Calculations on the reaction N2H4* → 2 NH2* on Mo(321) precovered with 1.8 acac per nm² (1.67 nm² cell, acac: acetylacetonate) with optB88-vdW//rev-vdW-DF2 (remark: the same calculation in rev-vdW-DF2 missed its lab check on clean surfaces' barriers; the layer has a lower arrangement that the search missed; any barrier to entering the layer is left out) yield an energy of the transition state relative to the gas-phase reactant of -1.65 eV.

Calculations on an In dopant on a C site (In(C)) in hexagonal WC (P6̄m2) with PBEsol on r2SCAN geometries (remark: not checked against measurements) yield a solution energy (against bulk In and diamond) of 10.76 eV.

Calculations on a shorted capacitor of polar (Pca21) Hf0.5Zr0.5O2 (001) between W(110) electrodes (8 cation planes thick, ordered alloy, bcc W strained to fit the film, abrupt single-domain model, polarization counted from cubic fluorite, with Ti in place of the metal of the electrode's first plane at its top interface, at the bottom electrode) with spin-polarized r2SCAN+rVV10 on geometries relaxed without spin (remark: the same calculation in r2SCAN+rVV10 missed its lab check; a band edge is near the Fermi level in r2SCAN+rVV10, so carriers may spill into the film; electrons in the film probably pin an interface's barrier; includes any change in the interface's bonding) yield a change in the electron barrier on polarization switching (pointing away from the electrode minus toward it) of -0.68 eV.

With r2SCAN+rVV10, we obtain for F-adsorbed InP(110) (θ = 2.7 F/nm², initially adsorbate-free surface) (1.47 nm² cell) (remark: a rebuilt layer, which a real surface needn't reach) a mean Bader charge (added F bonded to 1 In) of -0.73 e and a mean F-In bond length (added F bonded to 1 In) of 1.953 Å.

With HSE06, we obtain for a tellurium divacancy (Vac(Te)–Vac(Te)) in CdTe (in its lowest form at each charge) (remark: the pair may not be bound; not checked against measurements) a relaxation volume (charge +4, Fermi level at the valence band top) of 87.0 Å³, a relaxation volume (charge +4, Fermi level at the conduction band bottom) of 142.1 Å³, a slope of the formation energy with tensile biaxial strain in the (001) plane (charge +4, Fermi level at the valence band top, minimum over orientations) of -155 meV/%, a slope of the formation energy with tensile biaxial strain in the (001) plane (charge +4, Fermi level at the valence band top, maximum over orientations) of -143 meV/%, a slope of the formation energy with tensile strain under uniaxial stress along [110] (charge +4, Fermi level at the valence band top, minimum over orientations) of -77 meV/% and a slope of the formation energy with tensile strain under uniaxial stress along [110] (charge +4, Fermi level at the valence band top, maximum over orientations) of -67 meV/%.

Calculations on 4H-SiC (P63mc) doped with 7.6×10²⁰ cm⁻³ V (1.56% of the Si sublattice) (periodic array of neutral dopants, site beside 4 C (quasi-cubic), at the undoped r2SCAN lattice, site symmetry m, no spin-orbit coupling) with HSE06 on r2SCAN geometries (remark: not checked against measurements; another form is close in energy, and other methods may prefer it) yield a calculated mean energy of the second-lowest majority-spin V d level in the gap (above the valence band edge) of 2.81 eV, a calculated bottom of the second-lowest majority-spin V d level in the gap (above the valence band edge) of 2.76 eV, a calculated top of the second-lowest majority-spin V d level in the gap (above the valence band edge) of 2.84 eV, a filling of the second-lowest majority-spin V d level in the gap of 0.0 % and a share on V of the second-lowest majority-spin V d level in the gap of 83 %.

With PBEsol on HSE06 geometries, we obtain for Ca on Y's site next to a vacancy of O in cubic Y2O3 (Ia-3) (charge 0, spin 1/2, on the Y site with 6 O at a mean 2.28 Å, about C1 symmetry, nucleus: Y with 5 O at 2.22 to 2.30 Å, with the most spin) a net spin on the atom (in its Voronoi cell) of 0.217 electrons.

Calculations on the reaction Zr(CH2)(CH3)Cp2* → Zr(CH3)Cp2* + CH2* on Si-terminated ZrSi2(021) (axes c < a < b) with optB88-vdW//rev-vdW-DF2 (remark: the same calculation in rev-vdW-DF2 missed its lab check) yield an activation barrier from the adsorbed reactant of 0.46 eV.